SO2 in P2_12_12_1 by LDA -> lowest optical phonon at the zone centre (negative if imaginary) 64.44 cm⁻¹
CaCo2Si2 in I4/mmm, uniaxially strained by +1% along [110] by HSE06 -> lowest optical phonon at the zone centre (negative if imaginary) 211.1 cm⁻¹
AlZr3 in P-6m2 by r²SCAN -> formation energy -0.09 eV per atom
Ag2ZnSnS3Se in P1 by HSE06 -> computed band gap 1.52 eV
Ba3GaO in Pm-3m by AM05 -> density of states within about 0.4 eV of the Fermi level 0.804 states/eV per atom
GaGeO3 in P-31m, -3.6% uniaxial strain along [11-20] by DD-PBE0 -> computed band gap 5.03 eV
Sc2InAlN4 in P3m1 by GGA-PBEsol -> bulk modulus 153 GPa
Zn3S2Se in I-4m2, -1.5% biaxial strain in the (100) plane by GGA-PBEsol -> volume 19.8 Å³ per atom
SrCaBi2O6 in R3, -2.25% (10-10) biaxial strain, out-of-plane dimension fixed by r²SCAN (remark: without LO-TO splitting) -> highest zone-center phonon 647 cm⁻¹
Sr2MnSnO6 in I4/m by HSE06 -> volume 12.0 Å³ per atom
Cd2HgBe2Te5 in R3m by GGA-PBEsol -> lowest optical phonon at the zone centre (negative if imaginary) 20.81 cm⁻¹
Cu4Al in C2/m by r²SCAN -> phonon-limited resistivity at 300 K 3.9 μΩ cm
Pb2GeSiO8 in C2/m, in the Sn2GeSiO8 lattice by r²SCAN -> long-wavelength refractive index (mean over directions) 2.202
Al2SnTe in I-42d by PET-OMAD-S (machine-learned potential) -> formation energy -0.07 eV per atom
CaCuGaAl2 in I4mm by GGA-PBEsol -> formation energy -0.40 eV per atom
NiAgGaAl in F-43m by GGA-PBEsol -> lowest optical phonon at the zone centre (negative if imaginary) 106.3 cm⁻¹, electron-phonon coupling constant λ 0.554, electrons' mean free path at 300 K 7.758 nm